Calculated properties

SnBiSbSe4 (I-4m2, no. 119); DFT-PBEsol; volume: 27.9 Å3/atom
AlBP2 (Pmm2, no. 25); HSE06@PBE; calculated smallest valence-to-conduction band gap at the same k-point: 1.420 eV
Li3Cd (Fm-3m, no. 225); DFT (LDA); lowest ω_opt(Γ) (< 0 if imaginary): 207.0 1/cm
KScZr2O6 (Amm2, no. 38); SevenNet-0 (machine-learned potential); volume: 14.6 Å3/atom
BaTiO3 (P63/mmc); DFT-PBEsol; formation enthalpy: -3.06 eV/atom [experiment: BaTiO3 (P4mm): formation enthalpy = -1659.8 kJ/mol (298 K)]
Y3In2Ga3 (P-6m2, no. 187); DFT-PBE; volume: 25.5 Å3/atom
InGaPAs (P-4m2, no. 115), +1.5% (001) biaxial strain, out-of-plane dimension fixed; DFT (LDA); calculated smallest valence-to-conduction band gap at the same k-point: 0.167 eV
MoS2, freestanding sheet; DFT-PBEsol; calculated band gap E_g: 1.79 eV
Al3PAs2 (I-4m2); SCAN (remark: doubtful: it includes the strain energy of another functional's geometry); formation enthalpy: -0.65 eV/atom
BaSnCSe (R3m), at 2 GPa; DFT-PBEsol (remark: doubtful); mean density of states in a window of roughly ±0.2 eV centred on E_F: 0.299 states/eV per atom
zinc-blende ZnSe (F-43m); DFT-PBE; calculated band gap E_g: 1.08 eV [experiment: band gap = 2.8 eV (0 K)]
ordered Si0.5Ge0.25Sn0.25 (R3m, no. 160); DFT (r2SCAN); calculated band gap E_g: 0.18 eV
ordered Ta0.5Nb0.5Co3 (P4/mmm, no. 123), biaxially strained by +2.4% in the (100) plane; DFT-PBE; volume: 12.3 Å3/atom
As2O2Te (R3m, no. 160); HSE06@PBE; calculated smallest valence-to-conduction band gap at the same k-point: 0.871 eV
Zr5TaC4 (P3m1), at 1.5 GPa; DFT-PBE; mean density of states in a window of roughly ±0.2 eV centred on E_F: 0.528 states/eV per atom
ordered GeS0.5Se0.5, freestanding sheet; DFT (r2SCAN) (remark: doubtful: it relaxed to a cell whose proportions differ from the given one's by over 8%); CBM depth below vacuum: 3.31 eV
Cs2BiAsO4 (C2, no. 5); DFT-PBE; formation enthalpy: -1.36 eV/atom
Pb2CaI6 (P3m1, no. 156); DFT (LDA); volume: 38.7 Å3/atom
MgPbO2, freestanding sheet; DFT-PBEsol; lattice parameter a: 3.952 angstrom; mean nearest-neighbour distance: 2.082 angstrom; z_max − z_min of the atomic positions: 1.546 angstrom; shortest center-to-vertex distance in the O coordination polyhedron: 2.006 angstrom; longest O bond length in the first coordination shell: 2.006 angstrom
ZrN (P63/mmc), -1% uniaxial strain along [0001]; AM05; mean density of states in a window of roughly ±0.2 eV centred on E_F: 0.249 states/eV per atom
Ag2PbAsI (P3m1), -1.5% biaxial strain in the (0001) plane; MACE-MPA-0 (machine-learned potential); lowest ω_opt(Γ) (< 0 if imaginary): 29.40 1/cm
ordered Ta0.5Nb0.5Co2 (P-6m2, no. 187), biaxially strained by +1% in the (0001) plane; DFT-PBEsol; out-of-plane strain ε_⊥ for the (0001) orientation: -0.798 %
Cs2HgSe (Fm-3m, no. 225); vdW-DF-C09; formation enthalpy: -0.96 eV/atom
In5GaSb6 (C2/m, no. 12); MACE-MPA-0 (machine-learned potential); volume: 27.8 Å3/atom